Simulation summary

formula  symmetry  method  lowest zone-center optical phonon frequency (negative if imaginary) [cm⁻¹]
YGa₃  Pm3̄m, #221  PET-OMAD-S (machine-learned potential)  86.33
Y₃MnAl₃Ga₂  P6̄2m, #189  MACE-MPA-0 (machine-learned potential)  106.3